## Ca₆PdPt₂ (Immm, No. 71)
DFT (r2SCAN) results
Pd 4d orbital occupancy per atom: 9.7
centre of gravity of the occupied Pd 4d states with respect to the Fermi energy: -2.99 eV
Pt 5d orbital occupancy per atom: 9.6
centre of gravity of the occupied Pt 5d states with respect to the Fermi energy: -3.09 eV

## HgBeS₂ (Cm, No. 8)
DFT (r2SCAN) results
volume per atom: 19.3 Å^3/atom

## Rb₆VP₄ (P6₃mc, No. 186)
r2SCAN+rVV10 results
V atomic magnetic moment μ(V): -0.23 μ_B

## Pd₆AgZn (C2/m, No. 12)
DFT (r2SCAN) results
volume per atom: 15.0 Å^3/atom

## ordered IrGa₀.₅Al₁.₅ (Pmc2₁, No. 26)
DFT (r2SCAN) results
unscreened free-carrier plasma energy ħω_p: 4.68 eV
minimum unscreened ħω_p over polarizations: 3.27 eV
position of the lowest plasmon resonance: 19.57 eV
solar absorptivity of the opaque material: 52 %
fraction of daylight transmitted by a 10-nm-thick film: 35 %
energy width ΔE of the hyperbolic window: 0.12 eV

## CsFeP2S7 (C2)
r2SCAN+rVV10 results
electron effective mass along a: 2.3 m_0
b-axis electron effective mass: 17 m_0

## Mn₆FeSnN₂ (P4/mmm, No. 123)
DFT (r2SCAN) results
CIE L*: 74
CIELAB a* (+ red, − green): 2
CIELAB yellow-blue coordinate b*: 2
C* value in CIELAB color space: 3

## CrSbO4 (I-4m2)
r2SCAN+U results
volume per atom: 12.1 Å^3/atom